According to DFT-HSE06, a Li–Li defect pair (LiZn–LiZn) in wurtzite ZnO (charge -1, spin 1/2, about C1 symmetry, nucleus: Zn with 4 O at 1.93 to 1.99 Å, 3.55 Å from the atom with the most spin) (remark: the isotropic part lacks core polarization) has a ⁶⁷Zn A-tensor principal value closest to zero of -1.56 MHz, a ⁶⁷Zn HFC tensor eigenvalue of intermediate magnitude of -1.75 MHz and a principal component of A(⁶⁷Zn) with the largest absolute value of -1.94 MHz.